formula; space group; functional; result
Sc2ZrPt3; Immm; r2SCAN; "density 11.29 g/cm³; mean distance to the nearest neighbour 2.737 Å; lattice constant a 3.463 Å; lattice constant b 4.308 Å; lattice constant c 15.11 Å; mean distance from the Zr site to its 8 nearest neighbours 2.755 Å"
Cd3SnSe4; No. 221; r2SCAN; "density 6.705 g/cm³; mean distance to the nearest neighbour 2.880 Å; lattice constant a 5.761 Å; mean distance from Cd to its 6 nearest neighbours 2.880 Å; mean distance from Sn to its 6 nearest neighbours 2.880 Å"
Na2MnI5Br; No. 107; r2SCAN; "density 3.841 g/cm³; mean distance to the nearest neighbour 2.777 Å; lattice constant a 7.967 Å; lattice constant c 11.11 Å; mean distance from the Na site to its 12 nearest neighbours 3.981 Å"
Ga6PAs3Sb2; No. 115; r2SCAN; "density 5.240 g/cm³; mean distance to the nearest neighbour 2.483 Å; lattice constant a 4.092 Å; lattice constant c 17.36 Å; mean distance from the Ga site to its 4 nearest neighbours 2.508 Å"